DFT results

Calculations on gaseous SiMe(OEt)2⁺ (singlet, cation of: diethoxo(methyl)silicon) with ωB97X-D3(BJ) yield a Hirshfeld charge on the Si atom of 0.75 e, a Hirshfeld charge on the methyl ligand of 0.13 e and a Hirshfeld charge on each ethoxo ligand of 0.06 e.
With DFT-PBEsol, we obtain for a 3-atom Pt cluster on a free monolayer of MoS2, with one top S in 16 missing (lowest form found, unreacted with the surface) (remark: the same calculation in r2SCAN+rVV10 missed its lab check) an energy per atom relative to the bulk metal of 1.32 eV.
With PBE0-D3(BJ)/SMD//B3LYP-D4, we obtain for the breaking of the Si-Ge bond in a cluster model of SiGe, SiH$_2$F-GeH$_3$, on reaction with OH⁻ in the aqueous phase (3 additional explicit water molecules, 1 M etchant, associative mechanism) (remark: this method missed its lab check; the change with temperature is unreliable; rough, as its top isn't a saddle; ωB97M-V's barriers for Ge and SiGe are far above those from measured etch rates) a log10 of the Eyring rate per bond in s⁻¹ (80 °C, 1 mol/L of etchant) of 6.5.
With RPBE on r2SCAN+rVV10 geometries, we obtain for one K atom on free-standing monolayer GaS with one S vacancy in the upper face (remark: not checked against measurements; may not be converged) a barrier to pass through the sheet from where it lands (from above) of 3.26 eV and a barrier to pass through the sheet from where it lands (from below) of 3.35 eV.